Crystal & System & Functional & Remark & Result \\
\hline
amorphous indium-gallium oxide (1:2 In:Ga) & O atom (bonded to 1 In and 2 Ga; 2.75 Å from the defect) at an O vacancy holding one H (charge +1; as H on metal; the missing O was bonded to 3 Ga; nearest metals Ga at 1.7 Å, Ga at 1.9 Å, Ga at 2.2 Å, In at 3.2 Å and Ga at 3.7 Å) & HSE06 on r2SCAN geometries & such values missed their lab check; a learned potential made the glass; includes a lasting rearrangement of the glass & ¹⁷O quadrupolar coupling constant C_Q 5.33 MHz \\
amorphous InGaZnO4 & O atom (bonded to 1 In, 1 Ga and 1 Zn; 3.29 Å from the defect) at an O vacancy holding one H (charge -1; as H on metal; the missing O was bonded to 3 In; nearest metals In at 1.7 Å, In at 1.8 Å, In at 2.2 Å, Zn at 3.1 Å and In at 3.2 Å) & HSE06 on r2SCAN geometries & such values missed their lab check; a learned potential made the glass; it may ionize in a larger cell; metals trap two of the electrons, and in HSE06 such forms are almost never as stable as charge +1 & ¹⁷O quadrupolar coupling constant C_Q 4.42 MHz \\
amorphous indium-zinc oxide (5:1 In:Zn) & O atom (bonded to 3 In and 1 Zn; 2.69 Å from the defect) at an O vacancy with one H 3.4 Å away (charge -1; as H on metal; the missing O was bonded to 3 In and 1 Zn; the metals nearest to the vacant site are In at 1.7 Å, In at 2.0 Å, In at 2.4 Å, In at 2.5 Å and Zn at 3.7 Å) & HSE06 on r2SCAN geometries & such values missed their lab check; a learned potential made the glass; the structure isn't a minimum in HSE06; it may ionize in a larger cell; metals trap two of the electrons, and in HSE06 such forms are almost never as stable as charge +1 & ¹⁷O quadrupolar coupling constant C_Q -1.92 MHz \\
amorphous Ga2O3 & O atom (bonded to 3 Ga; 2.92 Å from the defect) at an O vacancy (charge 0; the missing O was bonded to 3 Ga; nearest metals Ga at 1.5 Å, Ga at 1.6 Å, Ga at 2.1 Å, Ga at 3.2 Å and Ga at 3.4 Å) & r²SCAN & such values missed their lab check; a learned potential made the glass; the sign means little, as η is near 1 & ¹⁷O quadrupolar coupling constant C_Q 3.72 MHz; η (EFG) 0.92 \\
amorphous gallium-zinc oxide (1:5 Ga:Zn) & O atom (bonded to 1 Ga and 3 Zn at 1.85 to 2.14 Å), pristine structure from quench run 6 & LAK on r2SCAN geometries & such values missed their lab check; a learned potential made the glass & ¹⁷O quadrupolar coupling constant C_Q -3.24 MHz \\
a-InGaZnO (In:Ga:Zn = 3:2:1) & O atom (bonded to 3 In; 2.78 Å from the defect) at an O vacancy with one H 2.0 Å away (charge -1; as H on metal; the missing O was bonded to 3 In and 1 Ga; the metals nearest to the vacant site are Ga at 1.8 Å, In at 1.8 Å, In at 2.2 Å, In at 2.4 Å and Ga at 3.8 Å) & r²SCAN & such values missed their lab check; a learned potential made the glass; it may ionize in a larger cell; metals trap two of the electrons, and in HSE06 such forms are almost never as stable as charge +1 & ¹⁷O quadrupolar coupling constant C_Q 5.53 MHz; η (EFG) 0.28 \\
amorphous gallium-zinc oxide (1:2 Ga:Zn) & O atom (bonded to 4 Zn at 1.85 to 2.48 Å), pristine structure from quench run 4 & LAK on r2SCAN geometries & such values missed their lab check; a learned potential made the glass & ¹⁷O quadrupolar coupling constant C_Q 3.04 MHz \\
amorphous gallium-zinc oxide (2:1 Ga:Zn) & O atom (bonded to 2 Ga and 1 Zn; 3.09 Å from the defect) at an O vacancy (charge +2; the missing O was bonded to 2 Ga and 2 Zn; nearest metals Ga at 2.1 Å, Zn at 2.2 Å, Ga at 2.4 Å, Ga at 3.5 Å and Zn at 3.5 Å) & LAK on r2SCAN geometries & such values missed their lab check; a learned potential made the glass; includes a lasting rearrangement of the glass; the sign means little, as η is near 1 & ¹⁷O quadrupolar coupling constant C_Q -4.50 MHz \\